Cl diffusion along the Σ7 (111) twist grain boundary in fcc Cu / PBEsol (remark: the same calculation in r2SCAN missed its lab check) / ΔE$_{seg}$ (reference: most stable solute site in bulk Cu, negative = segregation favored) -0.56 eV